Computed values

At the DFT (r2SCAN) level, rhombohedral Fe5CoGa2 (R3m) shows a misfit strain for the best simple symmetry-preserving match to GaAs(111) of 1.4 %.